GaGe2Ni6 (#189) was studied in r2SCAN, where its calculated energy band gap equals 0.00 eV.
NbO3Tl (#148) was studied in HSE06, where its calculated energy band gap equals 3.26 eV.